Simulation summary

Calculations on Pb3Mg4Na4 (space group I4/mmm) with r2SCAN meta-GGA yield a ρ of 4.75 g cm⁻³, a cohesive energy E_c of 1.99 eV atom⁻¹ and a density of states at the Fermi energy of 0.041 per eV per atom.

Calculations on TcMnO3 (space group Pnma) with r2SCAN meta-GGA yield a ρ of 6.27 g cm⁻³, an energy above the convex hull of competing phases of 36 meV per atom and a cohesive energy E_c of 5.37 eV atom⁻¹.

With r2SCAN meta-GGA, we obtain for V2FeIr (space group Fm-3m) a ρ of 10.99 g cm⁻³, an energy above the convex hull of competing phases of 174 meV per atom, a cohesive energy E_c of 5.55 eV atom⁻¹ and a density of states at the Fermi energy of 0.95 per eV per atom.

With r2SCAN meta-GGA, we obtain for NiCrSi (space group Pnma) a ρ of 6.25 g cm⁻³, an energy above the convex hull of competing phases of -62 meV per atom, a cohesive energy E_c of 4.69 eV atom⁻¹ and a density of states at the Fermi energy of 0.45 per eV per atom.